DFT results

## TiSb2 (space group I4/mcm, #140)
PBEsol results
ħω_p (directional average): 1.609 eV
intraband plasma energy for polarisation parallel to the basal plane: 1.513 eV
Drude ħω_p (c-axis component): 1.785 eV
direction-averaged ρλ: 69.15 10⁻¹⁶ Ω m²
(ρλ)_ab: 84.43 10⁻¹⁶ Ω m²
c-axis resistivity–mean free path product: 50.77 10⁻¹⁶ Ω m²